{"compound": "K₄Cl₃Br", "space_group": "R3̄m", "system": "(0001)-plane biaxial strain: +2%", "method": "PBEsol", "lowest ω_opt(Γ) (< 0 if imaginary) [cm⁻¹]": 50.20, "mean clamped-ion dielectric constant": 2.429}
{"compound": "Al2AsSb", "space_group": "P3m1", "method": "PBE+D3", "lowest ω_opt(Γ) (< 0 if imaginary) [cm⁻¹]": 54.79}
{"compound": "GaAl₂P₃", "space_group": "Cc", "system": "ε_biax = +3.6% in the (010) plane, all other strains zero", "method": "LDA", "remark": "doubtful", "electron effective mass [mₑ]": 0.35}
{"compound": "SnZnS2", "space_group": "P4/mmm", "method": "vdW-DF-C09", "N(E) within ~0.2 eV of E_F [states/eV per atom]": 0.207}
{"compound": "TiSO₅", "space_group": "Pnma", "method": "PBEsol", "remark": "doubtful: it includes the strain energy of another functional's geometry", "formation energy per atom [eV atom⁻¹]": -2.12, "observed": "TiSO5 (phase not stated): formation enthalpy = -1637 kJ/mol (298 K)"}
{"compound": "TaNbN2", "space_group": "Pm", "system": "+2% uniaxial strain along [100]", "method": "PBEsol", "volume [Å³ per atom]": 11.4}
{"compound": "FeVN₂", "space_group": "R3̄m", "method": "MACE-MPA-0 (machine-learned potential)", "remark": "doubtful: it relaxed to a cell whose proportions differ from the given one's by over 8%; without LO-TO splitting", "top zone-centre optical mode [cm⁻¹]": 348}
{"compound": "In₄Al₂N₃As₃", "space_group": "Pmm2", "method": "MACE-MPA-0 (machine-learned potential)", "remark": "doubtful: it relaxed to a cell whose proportions differ from the given one's by over 8%", "volume [Å³ per atom]": 19.5}
{"compound": "Si₃C₅", "system": "2D slab, biaxial in-plane strain ε = -0.8%", "method": "PBEsol", "remark": "doubtful", "CBM depth below vacuum [eV]": 4.37}
{"compound": "HfZr3S8", "space_group": "I-42m", "method": "r²SCAN", "volume [Å³ per atom]": 20.9}
{"compound": "tin(IV) selenide", "system": "2D slab, at the lattice parameters of SnS₂", "method": "PBE", "CBM depth below vacuum [eV]": 5.00}
{"compound": "Sc₃In₂N₅", "space_group": "R3̄m", "method": "PBE", "electron effective mass [mₑ]": 0.62}
{"compound": "InGaAsSb", "space_group": "R3m", "system": "+2.4% biaxial strain in the (0001) plane", "method": "PBE", "N(E) within ~0.2 eV of E_F [states/eV per atom]": 0.113, "energy difference ΔE with respect to the unstrained lattice [meV atom⁻¹]": 8.872, "half-trace of the in-plane stress tensor (compression negative) [GPa]": 1.912}
{"compound": "TaNbO5", "space_group": "Pm", "system": "-0.75% uniaxial strain along [001]", "method": "PBE", "energy difference ΔE with respect to the unstrained lattice [meV atom⁻¹]": 0.361, "σ_uniaxial (tensile > 0) [GPa]": -0.930}
{"compound": "ZrMoN₂", "space_group": "P3̄m1", "method": "LDA", "volume [Å³ per atom]": 10.6}
{"compound": "bütschliite K₂CaC₂O₆", "system": "(101̄0)-plane biaxial strain: -3%", "method": "PBEsol", "calculated minimum direct band gap [eV]": 4.426}
{"compound": "lithium zinc antimonide", "space_group": "P6₃mc", "system": "uniaxial strain ∥ [010]: -1.2%", "method": "HSE06@PBE", "calculated E_gap [eV]": 0.87}
{"compound": "Al5P2As3", "space_group": "Imm2", "method": "r²SCAN", "remark": "doubtful", "electron effective mass [mₑ]": 0.33}
{"compound": "GeSc₄Te₇", "space_group": "P3̄m1", "method": "LDA", "volume [Å³ per atom]": 27.2}
{"compound": "ScTaCl8", "space_group": "P2", "system": "+4.5% shear strain between [010] and [100]", "method": "r2SCANh", "calculated minimum direct band gap [eV]": 3.121}
{"compound": "lithium bismuthide", "space_group": "P6₃/mmc", "system": "uniaxial strain ∥ [112̄0]: +0.8%", "method": "PBEsol", "volume [Å³ per atom]": 20.6}
{"compound": "In₂Ga₃As₅", "space_group": "C2", "system": "uniaxial strain ∥ [100]: -3.6%", "method": "PBEsol", "volume [Å³ per atom]": 24.4}
{"compound": "Sb2Se2Te", "system": "sheet, +2.25% uniaxial strain in its plane, at right angles to a shortest lattice vector, other dimensions held", "method": "PBE", "valence band maximum below the vacuum level [eV]": 5.56}
{"compound": "K₃NiO₃", "space_group": "C2/m", "method": "PBE+U", "maximum site-projected spin moment [μB]": 1.990}